Computed values

| Formula | Case | Method | Remark | Core-level Hf 4f7/2 binding energy (from the vacuum level of the adsorbate-free surface, calibrated to one measured line) [eV] |
|---|---|---|---|---|
| hydroxylated monoclinic HfO₂ (1̄11) facet with 2.3 terminal OH and 2.3 μ-OH groups per nm² | surface Hf atom (bonded to 6 O, and to O of the adsorbate; 1.5 Å below the adsorbate-free surface's top heavy atom) beside the adsorbed product of the step O-H* + O-MoO2Cl* → (O)2MoO2* + HCl (earlier: MoO2Cl2 binds at O-H and loses Cl as HCl), adsorption density 0.76 nm⁻² | HSE06 ΔSCF on r²SCAN+rVV10 geometries | its lab check passed, but had no case like this; its calibration, in a metal, may not carry over; the product may have lower forms; less sure for a transition metal in a compound | 21.39 |